bare Ir(111) surface, surface Ir atom (bonded to 9 Ir, and to 2 Si of the adsorbate; 0.1 Å above the adsorbate-free surface's top heavy atom) beside reacted Si2H6 (split into H2Si2 (on Ir) and 4 × H (on Ir)), θ = 0.98 nm⁻²
functional: PBEsol ΔSCF on r2SCAN+rVV10 geometries
remark: its lab check passed, but had no case like this; other products may be lower
Ir 4f7/2 core-level binding energy (CLBE, Fermi-level reference, aligned to one measured peak): 60.63 eV
iridium 4f7/2 core-electron binding energy shift (ΔCEBE) from the same level in the substrate: -0.18 eV